Formula  Space group  Functional  Remark  Mixing energy relative to AgInTe2 and AgInSe2 in the P-4m2 structure [meV per atom]
Ag1 In1 Se1 Te1  Pmm2, #25  r2SCANh  doubtful: it includes the strain energy of another functional's geometry  14.38